DFT results

We ran GGA-PBEsol on In2Ga2AlN5 [R3m, No. 160] and found that its electron effective mass is 0.09 electron masses.

We ran DFT-LDA on KClF2 [P63/mmc, No. 194] and found that its electron effective mass is 1.25 electron masses.

When ordered In0.5Al0.5Te [C2/m, No. 12] is calculated with r²SCAN, the electron effective mass is 0.34 electron masses.

When RaTiO3 [Pm-3m, No. 221] is calculated with HSE (remark: doubtful), the electron effective mass is 0.64 electron masses.

We ran HSE on TlInBi2S4 [R-3m] (1 + 1 superlattice) and found that its electron effective mass is 0.17 electron masses.

We ran r2SCAN+D3(BJ) on BaBi2O6 [P-31m, No. 162] and found that its electron effective mass is 0.46 electron masses.

We ran r2SCAN+rVV10 on ScAgSe2 [C2/m] and found that its electron effective mass is 0.83 electron masses.

When BaSr3Sn4O12 [P4/mmm, No. 123] is calculated with MVS, the electron effective mass is 0.24 electron masses.

We ran r²SCAN on CdZn6S7 [R3m] and found that its electron effective mass is 0.20 electron masses.

When CdSiCl6 [R-3, No. 148] is calculated with r²SCAN, the electron effective mass is 0.51 electron masses.

When ordered GaAs0.8Sb0.2 [I-4, No. 82] is calculated with GGA-PBEsol (remark: doubtful: the gap is so narrow that the bands may be inverted), the electron effective mass is 0.02 electron masses.

We ran GGA-PBEsol on In2GaAl2As5 [I-4m2, No. 119] and found that its electron effective mass is 0.04 electron masses.